transition-state theory on rev-vdW-DF2//r2SCAN+rVV10 gives the reaction Si-H* + Si2Cl6 → Si-Cl* + SiH(SiCl3)Cl2 (ligand's swap with surface hydrogen; SiCl3 = trichlorosilyl) on Si(100)-(2×1), with one H on each dimer atom (1.18 nm² cell) (remark: not checked against measurements) a base-10 logarithm of the forward reaction rate (s⁻¹ per vacant site) for the gaseous reactant at 1 Torr and 100 °C of -11.5, a base-10 logarithm of the forward reaction rate (s⁻¹ per vacant site) for the gaseous reactant at 1 Torr and 200 °C of -9.0, a base-10 logarithm of the forward reaction rate (s⁻¹ per vacant site) for the gaseous reactant at 1 Torr and 300 °C of -7.3, a base-10 logarithm of the forward reaction rate (s⁻¹ per vacant site) for the gaseous reactant at 1 Torr and 400 °C of -6.1, a log10 of the first-order rate constant in s⁻¹ for barrier crossing from the adsorbed state at 100 °C of -5.3 and a log10 of the first-order rate constant in s⁻¹ for barrier crossing from the adsorbed state at 200 °C of -1.5.

scalar-relativistic Hartree-Fock gives an isolated pair of neutral V and Tl atoms (lowest electronic state found, spin-unrestricted) (remark: unlike r2SCAN's) a net number of unpaired electrons at 0.4 Å of 2, a net number of unpaired electrons at 1 Å of 4, a net number of unpaired electrons at 1.2 Å of 6, a net number of unpaired electrons at 1.4 Å of 6, a net number of unpaired electrons at 1.5 Å of 6 and a net number of unpaired electrons at 1.6 Å of 6.

DFT (r2SCAN) predicts that a Zn atom (bonded to 3 O; 3.78 Å from the defect) at interstitial H (charge +1; as a hydroxyl; nearest metals Zn at 2.4 Å, Zn at 2.6 Å, Zn at 2.6 Å, Zn at 3.0 Å and Ga at 3.0 Å) in amorphous ternary oxide containing gallium and zinc in a mole ratio of 1 to 5 (remark: such values missed their lab check; a learned potential made the glass) has a C_Q (e²qQ/h) of ⁶⁷Zn of 46.7 MHz and an electric field gradient asymmetry parameter of 0.65.

B3LYP-D4/C-PCM predicts that the first transition state in the aqueous cleavage of the Si-O bond of SiF3-OB(OH)3⁻ (a cluster model of borosilicate glass) by HF (3 further explicit waters, etchant at 1 mol/L, associative path; at this point: Si-F forms) has a Si–O distance to the leaving group of 1.578 angstrom, an abs(ν_imag) of 97 cm⁻¹, a r(Si–F, forming) of 2.453 angstrom and an angle between the incoming and leaving groups at the reaction center of 83 degrees.

CCSD(T) with measured sublimation enthalpies and rev-vdW-DF2's formation energy of the solid gives the reaction Ni(dmap)2(g) + 3 SiH2I2(g) → NiSi2(s) + CH3N(CH3)CH2C(CH3)O(g) + CH3CHCH2(g) + CH3NCH2(g) + SiI2(g) + H2(g) + H2O(g) + 4 HI(g) (dmap: 1-dimethylamino-2-propoxide) an enthalpy change of the reaction at 298 K of 4.21 eV.

r2SCAN with HSE06 band edges + a polaron self-interaction correction predicts that Ga at the Zr position (Ga(Zr)) in triclinic ordered Hf0.5Zr0.5O2 (P-1) (an ordered alloy) (remark: a charge may not be stable; such peaks were too low in GaN; this method missed its lab check on levels) has a peak emission energy Eem for electron capture at charge 0 (if radiative) of 3.10 eV.

rev-vdW-DF2 gives subsurface interstitial H under the Si-terminated CoSi2(111) surface (the most weakly bound atom of an adsorbed layer of 10.1 H atoms/nm² (5 per cell), with the others left on the surface, most stable site up to 2.58 Å deep) a maximum displacement d_max of any host atom in response to all H in the supercell of 0.24 angstrom and a lattice distortion energy of the host per cell, induced by all H atoms together of 0.84 eV.

transition-state theory on RPBE with r2SCAN+rVV10's prefactor predicts that a single Cu adatom on Cu(110) under 3% of biaxial tension (remark: not checked against measurements) has a hopping rate per path in the second easiest direction at 25 °C of 2.4e-05 s⁻¹, a hopping rate per path in the second easiest direction at 100 °C of 0.065 s⁻¹, a hopping rate per path in the second easiest direction at 250 °C of 540 s⁻¹ and a hopping rate per path in the second easiest direction at 400 °C of 79000 s⁻¹.

transition-state theory on RPBE with PBEsol's prefactor gives an adsorbed Cu monomer on a pseudomorphic Rh double layer on Ru(0001) (remark: not checked against measurements; the program warned about an electronic state; the added element's arrangement is assumed) an adatom hop rate per path along the easy diffusion direction at 25 °C of 4.3e+10 s⁻¹ and an adatom hop rate per path along the easy diffusion direction at 100 °C of 9.4e+10 s⁻¹.

r2SCAN+rVV10 predicts that the etch step (*O)2SiF2 + HF(g) + H2O(g) → (*O)SiF3 + *OH + H2O(g) (HF breaking the Si-O back bond, with H2O as the proton's relay; once the site has reacted with 1 HF) on F-covered α-cristobalite SiO2(101), 4.9 F per nm² (1.63 nm² cell) has a new Si–F bond length in the product of 1.58 angstrom and a new O–H bond length in the product of 0.96 angstrom.

ωB97M-V//ωB97X-D3(BJ) predicts that the gas-phase dissociation ZnH(NEt2) → ZnH + NEt2 (remark: not checked against measurements) has a dissociation energy at 0 K of 3.04 eV.

LAK on r2SCAN geometries predicts that an O atom (neighbours Zn at 1.91 Å (which has 4 O), Zn at 2.00 Å (4 O), In at 2.15 Å (5 O), In at 2.27 Å (4 O); 2.49 Å from the defect) at an O vacancy holding one H (charge 0; as H on metal; the missing O was bonded to 1 In and 3 Zn; nearest metals In at 1.9 Å, Zn at 1.9 Å, In at 2.4 Å, In at 2.6 Å and Zn at 3.2 Å) in amorphous ternary oxide containing indium and zinc in a mole ratio of 1 to 2 (remark: a learned potential made the glass; it may ionize in a larger cell; this form is never the stable one in HSE06) has a site-projected s spin magnetisation (PAW sphere) of 0.007 electrons and a p-electron spin moment of the atom within its PAW sphere of 0.070 electrons.

HSE06 on r2SCAN geometries gives a Zn atom (neighbours O at 1.85, 1.97 and 2.02 Å; nearest metal Zn at 2.97 Å; 4.24 Å from the defect) at an O vacancy holding one H (charge 0; as H on metal; the missing O was bonded to 1 In and 2 Ga; nearest metals Ga at 1.7 Å, In at 2.3 Å, Ga at 2.5 Å, Ga at 3.5 Å and Zn at 3.6 Å) in low-density amorphous InGaZnO4 (5.53 g/cm³) (remark: not checked against measurements; a learned potential made the glass; it may ionize in a larger cell; the isotropic part lacks core polarization; this form is never the stable one in HSE06) an isotropic ⁶⁷Zn hyperfine coupling constant of 119 MHz, a ⁶⁷Zn hyperfine principal value (smallest in magnitude) of 110 MHz, a principal ⁶⁷Zn hyperfine coupling constant of intermediate magnitude of 113 MHz and a ⁶⁷Zn hyperfine principal value (largest in magnitude) of 132 MHz.

DFT (PBEsol) gives a single Cu atom adsorbed at a close-packed step of Al(100) an energy at the lower step edge relative to the terrace of -0.172 eV.

B2GP-PLYP-D3(BJ)//ωB97X-D3(BJ) gives the gas-phase dissociative ionization e⁻ + Si(O)MeF → Si(O)Me + F⁺ + 2 e⁻ (remark: not checked against measurements) a 0 K thermochemical limit for the reaction of 23.74 eV.

CCSD(T) with measured sublimation enthalpies gives the reaction IrF6(g) + 3/2 CH3OH(g) → Ir(s) + 3/2 CO(g) + 6 HF(g) an enthalpy change of the reaction at 298 K of -6.48 eV.